When a pair of neutral As and Sr atoms in vacuum (lowest state found, referenced to the free atoms) is calculated with scalar-relativistic r2SCAN (remark: not checked against measurements), the interaction energy (2.2 Å apart) is -0.120 eV and the interaction energy (2.4 Å apart) is -0.919 eV. When an isolated pair of neutral Te and Cs atoms (lowest electronic state found, relative to the separate atoms) is calculated with scalar-relativistic MP2 (remark: not checked against measurements), the interaction energy (0.8 Å apart) is 809.4 eV, the interaction energy (0.9 Å apart) is 521.1 eV, the interaction energy (1 Å apart) is 339.8 eV, the interaction energy (1.1 Å apart) is 228.7 eV, the interaction energy (1.2 Å apart) is 157.8 eV and the interaction energy (1.3 Å apart) is 110.9 eV. When a pair of neutral As and Ba atoms in vacuum (lowest state found, referenced to the free atoms) is calculated with scalar-relativistic MP2 (remark: not checked against measurements), the interaction energy (1.3 Å apart) is 68.92 eV, the interaction energy (1.4 Å apart) is 46.84 eV, the interaction energy (1.5 Å apart) is 31.65 eV, the interaction energy (1.8 Å apart) is 9.238 eV, the interaction energy (2 Å apart) is 3.339 eV and the interaction energy (2.2 Å apart) is 0.501 eV. When a pair of neutral Ca and Sc atoms in vacuum (lowest state found, referenced to the free atoms) is calculated with scalar-relativistic CCSD(T) (remark: not checked against measurements), the interaction energy (1.3 Å apart) is 29.60 eV, the interaction energy (1.4 Å apart) is 20.83 eV, the interaction energy (1.5 Å apart) is 14.76 eV, the interaction energy (1.6 Å apart) is 10.60 eV, the interaction energy (1.8 Å apart) is 5.804 eV and the interaction energy (2.4 Å apart) is 2.089 eV. We ran scalar-relativistic MP2 on a pair of neutral Ne and Si atoms in vacuum (lowest state found, referenced to the free atoms) (remark: not checked against measurements) and found that its interaction energy (0.35 Å apart) is 942.2 eV, its interaction energy (0.4 Å apart) is 673.9 eV, its interaction energy (0.45 Å apart) is 500.7 eV, its interaction energy (0.5 Å apart) is 385.7 eV, its interaction energy (0.6 Å apart) is 250.0 eV and its interaction energy (0.7 Å apart) is 149.0 eV. When an isolated pair of neutral Li and Ti atoms (lowest electronic state found, relative to the separate atoms) is calculated with scalar-relativistic r2SCAN (remark: not checked against measurements; r2SCAN's free Ti atom has a configuration that isn't the lowest in CCSD(T)), the interaction energy (1.1 Å apart) is 12.36 eV, the interaction energy (1.2 Å apart) is 8.081 eV, the interaction energy (1.3 Å apart) is 5.449 eV, the interaction energy (1.4 Å apart) is 3.801 eV, the interaction energy (1.5 Å apart) is 2.717 eV and the interaction energy (1.6 Å apart) is 1.936 eV. We ran scalar-relativistic ωB97M-V on a pair of neutral Cr and Au atoms in vacuum (lowest state found, referenced to the free atoms) (remark: not checked against measurements) and found that its interaction energy (0.3 Å apart) is 10470.7 eV, its interaction energy (0.35 Å apart) is 6968.7 eV, its interaction energy (0.4 Å apart) is 4742.0 eV, its interaction energy (0.45 Å apart) is 3329.6 eV, its interaction energy (0.5 Å apart) is 2406.3 eV and its interaction energy (0.6 Å apart) is 1320.9 eV. When an isolated pair of neutral Ti and Au atoms (lowest electronic state found, relative to the separate atoms) is calculated with scalar-relativistic LDA (remark: not checked against measurements), the interaction energy (2.2 Å apart) is -3.477 eV. We ran scalar-relativistic PBE0 on a pair of neutral N and Fe atoms in vacuum (lowest state found, referenced to the free atoms) (remark: not checked against measurements) and found that its interaction energy (0.4 Å apart) is 746.2 eV, its interaction energy (0.45 Å apart) is 537.5 eV, its interaction energy (0.5 Å apart) is 385.5 eV, its interaction energy (0.6 Å apart) is 195.0 eV, its interaction energy (0.7 Å apart) is 100.6 eV and its interaction energy (0.8 Å apart) is 53.17 eV. We ran scalar-relativistic PBE0 on a pair of neutral Cr and Mn atoms in vacuum (lowest state found, referenced to the free atoms) (remark: not checked against measurements) and found that its interaction energy (0.5 Å apart) is 1061.2 eV, its interaction energy (0.6 Å apart) is 529.7 eV, its interaction energy (0.7 Å apart) is 278.0 eV, its interaction energy (0.8 Å apart) is 153.8 eV, its interaction energy (0.9 Å apart) is 88.12 eV and its interaction energy (1 Å apart) is 50.75 eV. When an isolated pair of neutral Se and Ag atoms (lowest electronic state found, relative to the separate atoms) is calculated with scalar-relativistic LDA (remark: not checked against measurements), the interaction energy (2.2 Å apart) is -2.827 eV. When an isolated pair of neutral Na and Ca atoms (lowest electronic state found, relative to the separate atoms) is calculated with scalar-relativistic PBE0 (remark: not checked against measurements), the interaction energy (0.4 Å apart) is 1037.1 eV, the interaction energy (0.45 Å apart) is 761.9 eV, the interaction energy (0.5 Å apart) is 557.9 eV, the interaction energy (0.6 Å apart) is 315.0 eV, the interaction energy (0.7 Å apart) is 192.5 eV and the interaction energy (0.8 Å apart) is 126.2 eV. When a homonuclear pair of neutral selenium atoms in isolation (lowest state found, referenced to the free atoms) is calculated with scalar-relativistic LDA (remark: not checked against measurements), the interaction energy (0.25 Å apart) is 11655.6 eV, the interaction energy (0.3 Å apart) is 7508.0 eV, the interaction energy (0.35 Å apart) is 5012.0 eV, the interaction energy (0.4 Å apart) is 3501.9 eV, the interaction energy (0.45 Å apart) is 2496.3 eV and the interaction energy (0.5 Å apart) is 1821.4 eV. We ran scalar-relativistic ωB97M-V on a pair of neutral Li and B atoms in vacuum (lowest state found, referenced to the free atoms) (remark: not checked against measurements) and found that its interaction energy (0.6 Å apart) is 35.51 eV, its interaction energy (0.7 Å apart) is 22.99 eV, its interaction energy (0.8 Å apart) is 15.87 eV, its interaction energy (0.9 Å apart) is 11.31 eV, its interaction energy (1 Å apart) is 8.040 eV and its interaction energy (1.1 Å apart) is 5.522 eV. We ran scalar-relativistic PBE0 on a pair of neutral Cs and La atoms in vacuum (lowest state found, referenced to the free atoms) (remark: not checked against measurements) and found that its interaction energy (1.4 Å apart) is 90.51 eV, its interaction energy (1.5 Å apart) is 65.28 eV, its interaction energy (1.6 Å apart) is 46.49 eV, its interaction energy (1.8 Å apart) is 23.73 eV, its interaction energy (2 Å apart) is 11.91 eV and its interaction energy (2.2 Å apart) is 5.645 eV. When a pair of neutral He and Tl atoms in vacuum (lowest state found, referenced to the free atoms) is calculated with scalar-relativistic ωB97M-V (remark: not checked against measurements; lacks spin-orbit coupling, which matters here), the interaction energy (0.6 Å apart) is 163.6 eV, the interaction energy (0.7 Å apart) is 100.1 eV, the interaction energy (0.8 Å apart) is 63.70 eV, the interaction energy (0.9 Å apart) is 41.45 eV, the interaction energy (1 Å apart) is 27.33 eV and the interaction energy (1.1 Å apart) is 18.24 eV. We ran scalar-relativistic MP2 on an isolated pair of neutral Al and Cd atoms (lowest electronic state found, relative to the separate atoms) (remark: not checked against measurements) and found that its interaction energy (1.8 Å apart) is 4.313 eV, its interaction energy (2 Å apart) is 1.784 eV, its interaction energy (2.2 Å apart) is 0.552 eV, its interaction energy (2.4 Å apart) is -0.008 eV and its interaction energy (2.6 Å apart) is -0.220 eV. When a pair of neutral Hf and Re atoms in vacuum (lowest state found, referenced to the free atoms) is calculated with scalar-relativistic ωB97M-V (remark: not checked against measurements; lacks spin-orbit coupling, which matters here), the interaction energy (1.8 Å apart) is 1.415 eV and the interaction energy (2 Å apart) is -1.310 eV. We ran scalar-relativistic LDA on a pair of neutral Y and Nb atoms in vacuum (lowest state found, referenced to the free atoms) (remark: not checked against measurements) and found that its interaction energy (0.3 Å apart) is 9796.0 eV, its interaction energy (0.4 Å apart) is 4649.9 eV, its interaction energy (0.45 Å apart) is 3329.6 eV, its interaction energy (0.5 Å apart) is 2374.2 eV, its interaction energy (0.6 Å apart) is 1304.3 eV and its interaction energy (0.7 Å apart) is 780.8 eV. When a pair of neutral Ni and Mo atoms in vacuum (lowest state found, referenced to the free atoms) is calculated with scalar-relativistic CCSD(T) (remark: not checked against measurements; less sure, as one determinant describes the pair poorly), the interaction energy (0.9 Å apart) is 178.6 eV, the interaction energy (1 Å apart) is 107.4 eV, the interaction energy (1.1 Å apart) is 65.02 eV, the interaction energy (1.2 Å apart) is 39.12 eV, the interaction energy (1.3 Å apart) is 23.22 eV and the interaction energy (1.6 Å apart) is 4.029 eV. When a pair of neutral V and Hf atoms in vacuum (lowest state found, referenced to the free atoms) is calculated with scalar-relativistic r2SCAN (remark: not checked against measurements), the interaction energy (0.7 Å apart) is 628.5 eV, the interaction energy (0.8 Å apart) is 357.9 eV and the interaction energy (0.9 Å apart) is 207.1 eV. We ran scalar-relativistic LDA on an isolated pair of neutral Sb and I atoms (lowest electronic state found, relative to the separate atoms) (remark: not checked against measurements) and found that its interaction energy (0.8 Å apart) is 767.6 eV, its interaction energy (0.9 Å apart) is 488.4 eV, its interaction energy (1 Å apart) is 311.3 eV, its interaction energy (1.1 Å apart) is 201.9 eV, its interaction energy (1.2 Å apart) is 133.7 eV and its interaction energy (1.3 Å apart) is 90.13 eV. When a pair of neutral Te and Xe atoms in vacuum (lowest state found, referenced to the free atoms) is calculated with scalar-relativistic Hartree-Fock (remark: not checked against measurements), the interaction energy (2.4 Å apart) is 3.230 eV, the interaction energy (2.6 Å apart) is 2.259 eV, the interaction energy (2.8 Å apart) is 1.660 eV, the interaction energy (3 Å apart) is 0.987 eV, the interaction energy (3.25 Å apart) is 0.514 eV and the interaction energy (3.5 Å apart) is 0.265 eV. When a pair of neutral Br and Xe atoms in vacuum (lowest state found, referenced to the free atoms) is calculated with scalar-relativistic PBE0 (remark: not checked against measurements), the interaction energy (0.7 Å apart) is 945.1 eV, the interaction energy (0.8 Å apart) is 576.9 eV, the interaction energy (0.9 Å apart) is 364.6 eV, the interaction energy (1 Å apart) is 240.7 eV, the interaction energy (1.1 Å apart) is 164.2 eV and the interaction energy (1.2 Å apart) is 114.0 eV.